DFT results

monoclinic lanthanum diiodide in Cm, No. 8
functional: r2SCAN+rVV10
electronic density of states near the Fermi level (within about 0.4 eV): 0.836 states/eV per atom

tetragonal W2Mo5 in I4/mmm, No. 139
functional: PET-MAD-S 1.6 (machine-learned potential)
formation enthalpy: 0.0 eV atom⁻¹

tetragonal ScSi2TaO8 in I-4, No. 82, Hf substituting for Sc, substitution level 1/4
functional: GGA-PBEsol
net μ_spin per cell: 1 Bohr magnetons
largest on-site spin moment: 0.128 Bohr magnetons

La2Pt4AlSi3 in C222, Ge substituting for Si (4-fold site), 1 in 9
functional: HSE
substitutional energy: 0.2 eV

monoclinic BiSb2GaTe6 in Cm, No. 8
functional: rVV10
volume: 34 Å3/atom

Nb3Pd, (010)-oriented slab, thickness ≈ 9 Å, indexed as {110} in the underlying cubic cell
functional: GGA-PBEsol
a: 3.394 Å
b-axis lattice constant: 8.989 Å
nearest-neighbor distance averaged over all atoms: 2.722 Å
thickness excluding van der Waals radii: 6.568 Å

orthorhombic Co5B2Si in Fmmm, No. 69, neutral B monovacancy, relative to the pure elements, supercell of 32 atoms
functional: HSE
remark: doubtful: it includes the strain energy of another functional's geometry
E_f: 0.8 eV

rock-salt barium polonide, Sr substituting for Ba, substitution level 1/16
functional: HSE
remark: doubtful: it includes the strain energy of another functional's geometry
substitutional energy: 0.3 eV

orthorhombic Co3Ni5 in Cmmm, No. 65
functional: r²SCAN
polycrystalline longitudinal sound velocity: 5.913 km/s
transverse sound velocity v_t of the polycrystalline aggregate: 2.889 km/s
θ_D from elastic constants: 439.7 K

BaBi3 in Pm-3m, (311) surface, 6.1 Å film
functional: HSE
remark: doubtful: it includes the strain energy of another functional's geometry
surface energy σ: 0.3 J/m^2

tetragonal ScNb2Rh9 in P4/mmm, No. 123, neutral N interstitial, relative to the pure elements, supercell of 48 atoms
functional: r2SCAN+SOC
remark: doubtful: it includes the strain energy of another functional's geometry
E_f: 0.1 eV

Ti2Co, (001) film, about 10 Å thick ({100} on the underlying cubic axes)
functional: HSE12s
calculated E_g: 0.0 eV

monoclinic HfTi2Fe3Ir2RhGa3 in Cm, No. 8
functional: r²SCAN
mean nearest-neighbour (NN) distance of rhodium for a coordination number of 14: 2.770 Å
mean nearest-neighbour (NN) distance of iridium for a coordination number of 14: 2.780 Å

hexagonal Sc4SnC2Se in P-6m2, No. 187
functional: PET-MAD-S 1.6 (machine-learned potential)
remark: without LO-TO splitting
highest phonon wavenumber at q = 0 (without LO–TO splitting): 548 1/cm

monoclinic Ba2LaNbO6 in C2/m, No. 12, Ir substituting for Nb, substitution level 1/4
functional: optB88-vdW
remark: doubtful: differences from other cells or methods may come from unequal k-meshes, smearings or other settings
largest on-site spin moment: 1.069 Bohr magnetons

orthorhombic Al5P2Sb3 in Imm2, No. 44, neutral Sb monovacancy (site 1 of 2), 30-atom supercell
functional: rev-vdW-DF2
net μ_spin per cell: 0.968 Bohr magnetons
largest on-site spin moment: 0.093 Bohr magnetons

Ba2AuN2 in C2/c, (010) surface, 8.5 Å film
functional: r²SCAN
remark: doubtful: the gap is so narrow that the bands may be crossed or inverted
calculated E_g: 0.0 eV

tetragonal Au8Ge(110) surface in I4/mmm, No. 139, 18.5 Å thin film
functional: r2SCAN+SOC
remark: doubtful: it includes the strain energy of another functional's geometry
surface energy σ: 1.0 J/m^2

Ta3W2Mo in P4/mmm, (110) surface, 6.8 Å film
functional: SCAN+rVV10
electronic density of states near the Fermi level (within about 0.2 eV): 0.939 states/eV per atom

tetragonal ZrNbO4(110) surface in I41md, No. 109, 9.6 Å thin film
functional: MS1
IP: 4.0 eV

tetragonal Nb3B2(101) surface in P4/mbm, No. 127, 5.8 Å thin film
functional: r²SCAN
surface energy σ: 3.5 J/m^2

orthorhombic La5CoAu2(010) surface in Pbam, No. 55, 12.4 Å thin film
functional: r2SCAN+rVV10
E_vac − E_F: 2.7 eV

trigonal SnGeSi4 in P-3m1, No. 164, neutral Si monovacancy (site 3 of 4), relative to the pure elements, supercell of 36 atoms
functional: optB86b-vdW
remark: doubtful: it includes the strain energy of another functional's geometry
E_f: 2.4 eV

triclinic In6GaAs3Sb4 in P1, No. 1, Te substituting for As (next to 1 Ga and 3 In), substitution level 1/6
functional: vdW-DF3-opt2
remark: doubtful: it includes the strain energy of another functional's geometry
substitutional energy: 0.0 eV

tetragonal CaY2SnN in P4/mmm, No. 123, neutral Y antisite on the Ca site, 30-atom supercell
functional: r²SCAN
electronic density of states near the Fermi level (within about 0.4 eV): 0.442 states/eV per atom

tetragonal Na2AgCl3 in I4/mmm, No. 139, neutral O interstitial, relative to the pure elements, supercell of 30 atoms
functional: LDA
remark: doubtful: it includes the strain energy of another functional's geometry
E_f: 0.7 eV

tetragonal NbRu5Al4(110) surface in P4/mmm, No. 123, 8.6 Å thin film
functional: r²SCAN
nearest-neighbor distance averaged over all atoms: 2.565 Å
height difference between the highest and lowest nuclei in the film: 6.750 Å
shortest interatomic distance: 2.526 Å

hexagonal Mg4Ir2GeSi(11-20) surface in P-6m2, No. 187, 4.2 Å thin film
functional: PET-OMat-S (machine-learned potential)
surface energy σ: 1.1 J/m^2

orthorhombic Ti3CN2(010) surface in Cmcm, No. 63, 12.7 Å thin film
functional: r2SCAN+rVV10
E_vac − E_F: 3.4 eV

CsClF2 in R-3m, S substituting for Cl, 1 in 8
functional: vdW-DF
remark: doubtful: it includes the strain energy of another functional's geometry
substitutional energy: 0.8 eV

Hf4TiS4Se6 in P3m1, neutral Hf vacancy (site 1 of 4), 45-atom cell, from the pure elements
functional: r2SCAN+D3(BJ)
E_f: 8.1 eV

orthorhombic Cd5S3SeTe in Imm2, No. 44
functional: HSE
volume: 28 Å3/atom